Calculated properties

With PBE, we obtain for the (001) surface of AuNa2KO2 [Pnnm] (5.9 Å film) a theoretical band-gap energy of 0.94 eV.